Pt(001)/SiO2(111) (α-cristobalite type) interface by r²SCAN+rVV10 with HSE06 band edges => Φ_Bn 3.73 eV [experimental value: Pt on SiO2 (amorphous): Schottky barrier for electrons 4.3 eV (film, 300 K, photoelectric threshold, metal into oxide, internal photoemission)]
Nb2BaO6 in Pbam, No. 55, Pm on the Ba site, in the growth limit that most favours this defect by r²SCAN with HSE06 band edges (remark: further charges may be stable) => energy of formation for net charge +1 with the electron chemical potential at the VBM -2.62 eV
V2CSe2 in R-3m, No. 166 by r²SCAN + SOC => MAE/V 0.055 MJ/m³, magnetic anisotropy energy (MAE) 0.013 meV per magnetic atom
Ti5TaCo4 in P4/mmm by r²SCAN + SOC => MAE/V 0.28 MJ/m³, magnetic anisotropy energy (MAE) 0.063 meV per magnetic atom, magnetocrystalline anisotropy field μ₀H_A 2.6 T, magnetic hardness parameter κ 2.14, upper limit of the energy product 16 kJ/m³
In2CuPS2 in I-4m2, No. 119 by GW (G₀W₀@HSE06) => computed E_gap 1.2 eV
Co5Zr in P6/mmm, No. 191 by r²SCAN + SOC => m_orb(Zr) for M ∥ c -0.025 μB, orbital magnetic moment of zirconium with spins along the a axis -0.028 μB
IrCu2GdSr2O8 in P4/mmm, No. 123 by DFT (r2SCAN) => magnitude of the Ir spin magnetic moment with spin-orbit coupling 0.13 μB
α-quartz GeO2, H–F defect pair (H_i–F_O) by PBE0 (remark: F_O–H_i(-2) has rearranged away from the named sites; the host may rearrange around F_O–H_i(-2); at or just beyond a band edge in HSE06) => (2-/0) defect level above the top of the valence band 6.03 eV, (2-/0) defect level below the bottom of the conduction band 0.26 eV
BiAlB2O6 in C2, No. 5, at a temperature of 300 K by DFT (r2SCAN) => phonon thermal conductivity in the a direction inside one 100 nm grain 4.0 W/mK, phonon thermal conductivity in the b direction inside one 100 nm grain 1.5 W/mK, lattice contribution to the thermal conductivity along c within one grain of size 100 nm 2.8 W/mK
Al3CuIr2Sc3 in P-62m, No. 189 by DFT (r2SCAN) => electric field gradient V_zz at Ir 29.7 ×10²¹ V/m², asymmetry parameter η of the Ir EFG tensor 0.00
CdSiSb2 in I-42d, Ni on Cd's site by hybrid DFT (HSE06) => acceptor ionization energy (-/0) 0.16 eV, (-/0) defect level below the bottom of the conduction band 0.78 eV
GaZnPtMn in I-4m2, No. 119 by DFT (r2SCAN) => electric field gradient V_zz at Pt 12.7 ×10²¹ V/m², asymmetry parameter η of the Pt EFG tensor 0.00